transition-state theory on optB88-vdW//r²SCAN+rVV10 run on amorphous SiO₂ surface bearing 4.1 OH groups per nm², bis(cyclopentadienyl)dimethylhafnium adsorbed on a full inhibitor layer of (dimethylamino)trimethylsilane (bound by SiMe3(NMe2) + H* → SiC3H9* + C2H7N; 2.8 per nm²), 1.45 nm² cell (remark: not checked against measurements; one patch of a glass that a learned potential made; the slab has a lower form; with estimated vibrations) finished: log10(k_des/s⁻¹) for molecular desorption at 150 °C = 9.6, log10(k_des/s⁻¹) for molecular desorption at 250 °C = 11.2, log10(k_des/s⁻¹) for molecular desorption at 350 °C = 12.3
ωB97M-V//ωB97X-D3(BJ) run on gaseous B(CF3)3, name: tris(trifluoromethyl)borane finished: negative-ion energy change on relaxing from the neutral's geometry = -0.48 eV
r²SCAN+rVV10 run on charge-compensated Ga-doped tetragonal Hf₀.₅Zr₀.₅O₂ (P42/nmc) with Ga on 6.25% of cation sites and vacancies on 1.56% of O sites, clamped to the polar phase's (111) plane at +2% biaxial strain, in its own lowest orientation, one quasi-random Hf15Zr15Ga2O63 cell (remark: the tetragonal cell is distorted, and is tetragonal only on average) finished: mass per unit volume = 7.995 g/cm3, effective polar-mode frequency = 219 cm^-1
LAK ΔSCF on r²SCAN geometries run on amorphous InGaZnO4, Ga atom (neighbours O at 1.77, 1.87, 1.89 and 1.89 Å; nearest metal Ga at 2.78 Å), defect-free, quenched sample 8 (remark: not checked against measurements; a learned potential made the glass) finished: core-electron binding energy shift ΔCEBE of Ga 2p from the Ga mean in the defect-free film = 0.24 eV
optB88-vdW//rev-vdW-DF2 run on SiF₄/RuSi(110) (CsCl-type, Ru/Si-terminated) (remark: the same calculation in rev-vdW-DF2 missed its lab check on binding energies) finished: harmonic Gibbs free energy of adsorption at 10 Pa and 200 °C = 0.79 eV, harmonic Gibbs free energy of adsorption at 10 Pa and 300 °C = 1.00 eV, harmonic Gibbs free energy of adsorption at 10 Pa and 400 °C = 1.21 eV
r²SCAN+rVV10 run on step-and-terrace 4H-SiC(0001) surface, H-covered, with a step height of one bilayer, reaction SiH2(g) + H* → SiH3* (insertion in a surface bond) at a surface C atom at a step's edge, 2.62 nm² cell (remark: not checked against measurements; a structure isn't fully relaxed) finished: adsorption energy of the reactant before it reacts (negative values mean binding) = -0.29 eV, reaction energy with the separated reactants as the zero of energy, to the product = -2.43 eV
r²SCAN on r²SCAN+rVV10 geometries run on hydroxylated α-Al2O3(0001), with 15.3 bridging OH per nm², C atom (in C8H10O2Ru; bonded to 3 H and C; one of 2 alike) of the adsorbed product of the step Ru(dmbd)(CO)3 → Ru(dmbd)(CO)2* + CO (dmbd = 2,3-dimethylbutadiene), coverage 0.73 per nm² (remark: the product may have lower forms) finished: Bader charge on C in the ground state = -0.01 e, Bader charge on C in the core-hole state, including the charge of the hole = -1.09 e, increase in the adsorbate's Bader electron population with the core hole (an overestimate of the charge transfer) = 0.11
r²SCAN ΔSCF run on zinc-blende SiGe in F-43m, vacancy of Si next to interstitial H, an ordered alloy, charge +1, atom: Ge with 1 H at 1.54 Å and 3 Si at 2.39 Å, 1.5 Å from the defect (remark: such values missed their lab check; one k-point can split like atoms by about 0.3 eV) finished: Ge 2p BE shift vs. pristine crystal = 0.06 eV, Ge 2p initial-state CLS vs. defect-free bulk = -0.02 eV, final-state contribution to the Ge 2p core-level shift relative to the perfect crystal = 0.08 eV
DFT (r2SCAN) run on In₂O₃ (amorphous), In atom (bonded to 6 O; 3.69 Å from the defect) at interstitial H (charge -1; as H on metal; nearest metals In at 1.8 Å, In at 1.9 Å, In at 3.2 Å, In at 3.3 Å and In at 3.4 Å) (remark: such values missed their lab check, which had only other elements; a learned potential made the glass; usually not the lowest form at this charge; includes a lasting rearrangement of the glass; the sign means little, as η is near 1) finished: C_Q (e²qQ/h) of ¹¹⁵In = -214 MHz, EFG tensor asymmetry = 0.93
transition-state theory on HSE06-D3(BJ)//r²SCAN+rVV10 run on amorphous Si₃N₄ with 4.3×10¹⁴ cm⁻² NH₂ and 4.3×10¹⁴ cm⁻² NH, reaction [C11H19O2]* + RuO4 → [C11H19O2]O2RuO2* at a full inhibitor layer of 2,2,6,6-tetramethyl-3,5-heptanedione (enol) (bound by Hthd + NH2* → C11H19O2* + NH3; 1.7 per nm²), 1.16 nm² cell, gas at 10 Pa (remark: not checked against measurements; its edge-sharing tetrahedra may be unusually reactive; its electronic state is in doubt; one patch of a glass that a learned potential made; the slab has a lower form; with estimated vibrations) finished: Arrhenius activation energy of the surface reaction starting from the adsorbed state at 250 °C = 0.88 eV, base-10 logarithm of the unimolecular rate constant from the adsorbed state in s⁻¹ at 250 °C = 2.6, log10 of the one-way (forward) rate per site in s⁻¹ at 250 °C, with no reverse reaction = -5.9
r²SCAN ΔSCF on r²SCAN+rVV10 geometries run on (111) surface of TiN with a full oxygen overlayer where the next nitrogen layer would lie and hydrogen on every third oxygen atom, Al atom (in C5H14AlO; bonded to O and 2 C, and to O of the surface) of reacted AlMe2(OiPr) (turned into C5H14AlO (with H from the slab, on O)), coverage 1.08 per nm² (remark: not checked against measurements; an idealized termination; other products may be lower; the hole is probably overscreened in this small cell) finished: core-level Al 2p3/2 binding-energy shift (relative to Al bonded to O and 2 C in gaseous AlMe2(OiPr), after adding the adsorbate-free surface's work function) = -1.87 eV, final-state (screening) part of the Al 2p3/2 shift (relative to Al bonded to O and 2 C in gaseous AlMe2(OiPr), after adding the adsorbate-free surface's work function) = -1.67 eV
HSE06+D3(BJ)//r²SCAN+rVV10 run on Cu_2 cluster on a 1T-PtSe₂ monolayer, unreacted with the surface (remark: the same calculation in r2SCAN+rVV10 missed its lab check) finished: energy of the heaped or upright form less the flat-lying form = 0.49 eV
DD-r²SCAN run on wurtzite GaN, nitrogen-site germanium (Ge(N)), net spin 0 μB at charge +5 and 1 μB at charge +4, in a metastable form at charge +5 (remark: it has rearranged away from the named sites; the same atoms are lower as another defect; one charge is never the lowest (negative U); an unsure charge correction) finished: (5+/4+) charge transition level above the VBM = 0.11 eV, (5+/4+) charge transition level below the CBM = 3.58 eV
DFT (r2SCAN) run on one hydrogen atom introduced into the amorphous Ti₃₅Si₂₂N₄₃ structure, in one cell, at the most stable site, with nearby atoms Ti 1.84, Ti 1.84, Ti 1.93 Å away (remark: a learned potential made the glass) finished: lowest of the three H vibrational frequencies with host atoms fixed = 809 cm^-1, rigid-host ν_vib(H) for the middle of the three modes = 1274 cm^-1, hydrogen vibrational wavenumber in the fixed host (highest of three modes) = 1536 cm^-1
LAK + Landauer transport run on Si substituting for Co at the asymmetric 61.9° grain boundary (1 -5 5)/(-7 -1 1) (Σ17) in fluorite CoSi2, lowest arrangement found, 7.93 antisite atoms per nm² (remark: the same calculation in r2SCAN missed its lab check on pure metals' clean boundaries; includes any change in the boundary's own structure; a lower structure may exist; may depend on the cell's size; may not be converged) finished: solute-induced increase in specific grain boundary resistance = -0.020 fΩ m²
binary-encounter-Bethe (BEB) theory on Hartree-Fock orbitals with an ωB97M-V threshold run on gaseous Sn(hmds), name: (bis(trimethylsilyl)amido)tin (remark: not checked against measurements) finished: total ionisation cross section σ_ion for 50 eV electrons = 28.7 Å², total ionisation cross section σ_ion for 70 eV electrons = 29.8 Å², total ionisation cross section σ_ion for 100 eV electrons = 28.4 Å², total ionisation cross section σ_ion for 200 eV electrons = 21.8 Å², total ionisation cross section σ_ion for 500 eV electrons = 12.5 Å², total ionisation cross section σ_ion for 1000 eV electrons = 7.47 Å²